Computed values

Compound & Theory & Remark & Result \\
\hline
Cu migration in bulk fcc Au & RPBE & the same calculation in r2SCAN missed its lab check & energy of Cu in the substitutional position above its ground-state configuration there 0.00 eV; substitutional copper–gold vacancy pair energy relative to the most stable copper state there 0.30 eV \\
Cu GB diffusion in fcc Al (along the Σ3(112)[1$\bar{1}$0] STGB) & RPBE & the same calculation in r2SCAN missed its lab check & energy of Cu in the substitutional position above its ground-state configuration there 0.00 eV; substitutional copper–aluminum vacancy pair energy relative to the most stable copper state there 0.35 eV; Cu interstitial(cy) energy relative to the Cu ground-state configuration there 0.08 eV \\